compound	space group	method	softest optical mode frequency at q = 0 (negative if unstable) [cm^-1]
FeTiCa2O6	P4/mmm	PET-OMat-S (machine-learned potential)	-92.24
Ni3SSe2	Cmcm	MACE-MPA-0 (machine-learned potential)	-56.45